When ZnSnO3 (C2/m) is calculated with DFT-PBE, the bulk modulus B is 71 GPa. We ran MACE-MPA-0 (machine-learned potential) on triclinic Zn₁₂SeSTe₁₀ (P1) and found that its bulk modulus B is 47 GPa. When rhombohedral ordered Cd₀.₄Zn₀.₆S₀.₈Se₀.₂ (R3m) is calculated with DFT-PBEsol, the bulk modulus B is 67 GPa. We ran DFT-PBEsol on RbBa2PCl2 (P-6m2) and found that its bulk modulus B is 25 GPa. When trigonal ordered Mg₀.₂₅Cd₀.₂₅Zn₀.₅S (P3m1) is calculated with DFT-PBE, the bulk modulus B is 61 GPa. We ran PET-OMat-S (machine-learned potential) on orthorhombic CoCuSi₂ (Pmc2₁) (remark: doubtful: it relaxed to a cell whose proportions differ from the given one's by over 8%) and found that its bulk modulus B is 144 GPa. We ran SevenNet-0 (machine-learned potential) on Ba2CaPbNb4O12 (I4/mmm) and found that its bulk modulus B is 169 GPa. When monoclinic ordered ScAl₀.₅Ga₀.₅O₃ (Cm) is calculated with SevenNet-l3i5 (machine-learned potential), the bulk modulus B is 154 GPa. When rhombohedral ordered Na₀.₅Li₁.₅SbNbO₆ (R3) is calculated with MACE-MPA-0 (machine-learned potential), the bulk modulus B is 124 GPa. When monoclinic Sc₃In₂AlN₆ (C2/m) is calculated with PET-MAD-S 1.6 (machine-learned potential), the bulk modulus B is 199 GPa. We ran PET-MAD-S 1.6 (machine-learned potential) on tetragonal InGaTe₅ (I-4) and found that its bulk modulus B is 17 GPa. When orthorhombic TiNb₂N₃ (Cmcm) is calculated with DFT-PBEsol, the bulk modulus B is 325 GPa. When cubic ordered Al₀.₂₅Ga₀.₇₅Sb (P-43m) is calculated with DFT-PBE (remark: doubtful), the bulk modulus B is 47 GPa. We ran MACE-MPA-0 (machine-learned potential) on cubic Zr₄CN₃ (Pm-3m) and found that its bulk modulus B is 246 GPa. When tetragonal ordered Si₀.₇₅Ge₀.₂₅ (P-4m2) is calculated with PET-OMat-S (machine-learned potential), the bulk modulus B is 80 GPa. We ran DFT-PBEsol on GaAlInP2As (Cm) and found that its bulk modulus B is 73 GPa.